Compound & Symmetry & Functional & Result \\
\hline
monoclinic Sc6SnGe2Te3 & C2/m & DFT-r2SCAN & theoretical Eg 0.00 eV \\
RbTe6 & C2/c & DFT-HSE06 & theoretical Eg 0.00 eV \\
tetragonal Zr2Zn3 & P4/mbm & DFT-r2SCAN & absorption cross section per unit volume of a small sphere in water from 400 to 700 nm 17 μm²/μm³; absorption cross section per unit volume of a small sphere in water from 700 to 1350 nm 4.2 μm²/μm³ \\
rhombohedral Cs6PaO6 & R-3 & r2SCAN+rVV10 & (ρλ)_max (worst transport axis) 94.6 ×10⁻¹⁶ Ω m²; spin polarization of the current -100 % \\